crystal & symmetry & system & theory & formation energy from the elements [eV/atom] \\
\hline
monoclinic InGaSeS & #6 & 1/1 superlattice & DFT-PBEsol & -0.51 \\